First-principles data

According to PBEsol + Boltzmann transport, clean Al-terminated RuAl(100) surface (CsCl-type structure) (cell cross-section parallel to the surface: 142 Å²) (remark: the same calculation in r2SCAN missed its lab check on pure metals) has a complement of the specularity parameter, 1 - p (0 for specular scattering) of 0.013, a slope of film resistivity versus inverse thickness per surface, thick-film limit of 0.11 μΩ cm nm, a fraction of drift momentum lost in electron scattering, 1 - p, before relaxation (0 if specular) of 0.052 and an excess resistivity × film thickness per surface, thick-film limit, assuming completely diffuse surface scattering of 8.45 μΩ cm nm.

At the PBEsol + Boltzmann transport level, CsCl-type RhAl(110) with one surface Rh vacancy per cell (cell cross-section parallel to the surface: 100 Å²) (remark: the same calculation in r2SCAN missed its lab check on pure metals; a wider cell would probably scatter more) shows a complement of the specularity parameter, 1 - p (0 for specular scattering) of 0.253, a direction-averaged (ρ − ρ_bulk)·d per surface of a thick film of 7.00 μΩ cm nm, a thickness-normalized surface resistivity contribution, Δρ·t per surface, thick film, [001] current direction of 7.10 μΩ cm nm, a thickness-normalized surface resistivity contribution, Δρ·t per surface, thick film, [1-10] current direction of 6.84 μΩ cm nm, a diffuse scattering cross-section per defect, σ_diff of 15.1 Å² and an increase in ρt over the clean surface, normalized to 1 defect per nm² of 4.18 μΩ cm nm.

At the PBEsol + Boltzmann transport level, a single hydrogen atom per cell adsorbed on the (110) face of fluorite-phase AuAl2 (cell cross-section parallel to the surface: 153 Å²) (remark: the same calculation in r2SCAN missed its lab check on pure metals; the bare face reconstructs in this cell) shows a complement of the specularity parameter, 1 - p (0 for specular scattering) of 0.392, a direction-averaged (ρ − ρ_bulk)·d per surface of a thick film of 6.89 μΩ cm nm, a thickness-normalized surface resistivity contribution, Δρ·t per surface, thick film, [1-10] current direction of 5.22 μΩ cm nm, a thickness-normalized surface resistivity contribution, Δρ·t per surface, thick film, [001] current direction of 8.50 μΩ cm nm, a diffuse scattering cross-section per defect, σ_diff of 15.9 Å² and an increase in ρt over the clean surface, normalized to 1 defect per nm² of 2.79 μΩ cm nm.

At the r2SCAN + Boltzmann transport level, face-centered cubic Ir(100) with one adsorbed Si atom in each surface cell (cell cross-section parallel to the surface: 118 Å²) (remark: this method missed its lab check) shows a complement of the specularity parameter, 1 - p (0 for specular scattering) of 0.419, a slope of film resistivity versus inverse thickness per surface, thick-film limit of 3.11 μΩ cm nm, a diffuse scattering cross-section per defect, σ_diff of 18.0 Å² and an increase in ρt over the clean surface, normalized to 1 defect per nm² of 1.33 μΩ cm nm.

At the PBEsol + Boltzmann transport level, bcc Mo(111) roughened by a half-monolayer strip of its own atoms between two straight steps (inter-step distance around 11.6 Å, slab cross-section 103 Å²) (remark: the same calculation in r2SCAN missed its lab check) shows a complement of the specularity parameter, 1 - p (0 for specular scattering) of 0.855, a direction-averaged (ρ − ρ_bulk)·d per surface of a thick film of 9.63 μΩ cm nm, a Δρ_∥·t per surface in the large-thickness limit (current parallel to the steps, along [10-1]) of 9.66 μΩ cm nm and a surface-induced resistivity increment times thickness, Δρ_s·d, per surface (thick film, transport along [1-21], perpendicular to the steps) of 9.59 μΩ cm nm.

According to r2SCAN + Boltzmann transport, face-centered cubic Cu(100) with one adsorbed S atom in each surface cell (cell cross-section parallel to the surface: 102 Å²) (remark: this method missed its lab check) has a complement of the specularity parameter, 1 - p (0 for specular scattering) of 0.387, a slope of film resistivity versus inverse thickness per surface, thick-film limit of 4.42 μΩ cm nm, a diffuse scattering cross-section per defect, σ_diff of 38.9 Å² and an increase in ρt over the clean surface, normalized to 1 defect per nm² of 4.44 μΩ cm nm.

At the PBEsol + Boltzmann transport level, C54 TiSi2(001) with one adsorbed Al atom per cell (157 Å² surface cell, with a the shortest axis and c the longest) (remark: the same calculation in r2SCAN missed its lab check on pure metals; the bare face reconstructs in this cell) shows a complement of the specularity parameter, 1 - p (0 for specular scattering) of 0.457, a direction-averaged (ρ − ρ_bulk)·d per surface of a thick film of 7.54 μΩ cm nm, a thickness-normalized surface resistivity contribution, Δρ·t per surface, thick film, [100] current direction of 8.17 μΩ cm nm, a thickness-normalized surface resistivity contribution, Δρ·t per surface, thick film, [010] current direction of 6.91 μΩ cm nm, a diffuse scattering cross-section per defect, σ_diff of 33.2 Å² and an increase in ρt over the clean surface, normalized to 1 defect per nm² of 5.48 μΩ cm nm.

At the LAK + Boltzmann transport level, the (110) surface of body-centered cubic tungsten with 7.9 fluorine atoms per square nanometer randomly deposited and then annealed (average of 2 samples, 114 Å² surface supercell) (remark: the same calculation in r2SCAN missed its lab check) shows a complement of the specularity parameter, 1 - p (0 for specular scattering) of 0.456, a direction-averaged (ρ − ρ_bulk)·d per surface of a thick film of 7.44 μΩ cm nm, a thickness-normalized surface resistivity contribution, Δρ·t per surface, thick film, [001] current direction of 8.83 μΩ cm nm and a thickness-normalized surface resistivity contribution, Δρ·t per surface, thick film, [1-10] current direction of 6.05 μΩ cm nm.

At the LAK + Boltzmann transport level, D019 Al3Y(0001) with one adsorbed N atom per cell (cell cross-section parallel to the surface: 137 Å²) (remark: the same calculation in r2SCAN missed its lab check on pure metals; includes a change of the whole surface's reconstruction) shows a complement of the specularity parameter, 1 - p (0 for specular scattering) of 0.667, a slope of film resistivity versus inverse thickness per surface, thick-film limit of 38.24 μΩ cm nm, a diffuse scattering cross-section per defect, σ_diff of 48.1 Å² and an increase in ρt over the clean surface, normalized to 1 defect per nm² of 27.56 μΩ cm nm.

According to PBEsol + Boltzmann transport, Si-terminated fluorite CoSi2(100) with a flat, clean surface ((1×1) surface cell) (remark: the same calculation in r2SCAN missed its lab check on pure metals; the bare face reconstructs in a wider cell) has a complement of the specularity parameter, 1 - p (0 for specular scattering) of 0.085, a slope of film resistivity versus inverse thickness per surface, thick-film limit of 1.40 μΩ cm nm, a fraction of drift momentum lost in electron scattering, 1 - p, before relaxation (0 if specular) of 0.090 and an excess resistivity × film thickness per surface, thick-film limit, assuming completely diffuse surface scattering of 16.54 μΩ cm nm.

At the PBEsol + Boltzmann transport level, CsCl-type NiAl(110) with one adsorbed O atom per cell (93 Å² surface cell) (remark: the same calculation in r2SCAN missed its lab check on pure metals) shows a complement of the specularity parameter, 1 - p (0 for specular scattering) of 0.495, a direction-averaged (ρ − ρ_bulk)·d per surface of a thick film of 6.81 μΩ cm nm, a thickness-normalized surface resistivity contribution, Δρ·t per surface, thick film, [001] current direction of 5.21 μΩ cm nm, a thickness-normalized surface resistivity contribution, Δρ·t per surface, thick film, [1-10] current direction of 8.42 μΩ cm nm, a diffuse scattering cross-section per defect, σ_diff of 28.1 Å² and an increase in ρt over the clean surface, normalized to 1 defect per nm² of 3.87 μΩ cm nm.

According to PBEsol+SOC + Boltzmann transport, face-centred cubic iridium (100) with a thin melt-quenched TaN cap layer (44×10¹⁴ atoms/cm² in the layer, 2-sample average, 118 Å² lateral cell) (remark: the same calculation in r2SCAN missed its lab check; a learned potential made the layer) has a complement of the specularity parameter, 1 - p (0 for specular scattering) of 0.762 and a slope of film resistivity versus inverse thickness per surface, thick-film limit of 5.85 μΩ cm nm.